{"formula": "gaseous Si2H5(NiPr2)", "case": "name: (diisopropylamino)disilane", "xc": "PBE0-D3(BJ)//ωB97X-D3(BJ)", "remark": "not checked against measurements; the ion is at best metastable", "anion vertical electron detachment energy (VEDE) [eV]": 0.49}